First-principles data

Q: What does DFT (LDA) give for Nb substituting for W (Nb$_{\mathrm{W}}$) in tungsten boride (W$_{2}$B) (space group I4/mcm, tetragonal) (1 in every 16 substituted) (remark: doubtful: it includes the strain energy of another functional's geometry)?
A: The substitutional energy is -0.4 eV.